First-principles data

compound, system, method, remark, result
bilayer of GaSe-type GaInS2 (S-In-Ga-S from the bottom) on GaSe in AbbA CbbC stacking, "stacking written from the bottom layer up, anion sites capitalized, lattice mismatch fully accommodated by strain", optB86b-vdW, not checked against measurements; sensitive to the choice of valence shells, relative stacking energy (reference: AbbA BaaB) -0.56 meV per unit cell; vdW gap d_vdW (atomic plane to atomic plane) 3.078 Å
a bilayer of GaSe-type Ga2SeTe (Se-Ga-Ga-Te from the bottom) with its upper layer shifted 7/12 of the cell's long diagonal from AbbA AccA stacking, "sites lettered from the bottom, anions in capitals, AbbA BaaB is at 1/3", r2SCAN+rVV10, not checked against measurements, "relative stacking energy (reference: AbbA BaaB) 10.06 meV per unit cell; vdW gap d_vdW (atomic plane to atomic plane) 3.489 Å; Δφ (electrostatic potential in vacuum, above minus below) 678.1 mV"
bilayer of GaSe-type In2SeTe (Te-In-In-Se from the bottom) on GaSe-type In2SeTe (Se-In-In-Te from the bottom) in AbbA AccA stacking, "stacking listed bottom to top, anions in uppercase", LDA, not checked against measurements, relative stacking energy (reference: AbbA BaaB) 95.05 meV per unit cell; vdW gap d_vdW (atomic plane to atomic plane) 4.012 Å
antiparallel bilayer of GaSe-type InS with its upper layer shifted 1/6 of the cell's long diagonal from AbbA AccA stacking, "sites lettered from the bottom, anions in capitals, AbbA BaaB is at 1/3", r2SCAN+rVV10, not checked against measurements, relative stacking energy (reference: AbbA BaaB) 54.99 meV per unit cell; vdW gap d_vdW (atomic plane to atomic plane) 3.435 Å
bilayer of GaSe-type GaInTe2 (Te-Ga-In-Te from the bottom) on GaSe-type GaInTe2 (Te-In-Ga-Te from the bottom) midway between AbbA BaaB and AbbA CbbC stacking, "stacking listed bottom to top, anions in uppercase", rev-vdW-DF2, not checked against measurements; sensitive to the choice of valence shells, relative stacking energy (reference: AbbA BaaB) 17.46 meV per unit cell; vdW gap d_vdW (atomic plane to atomic plane) 3.489 Å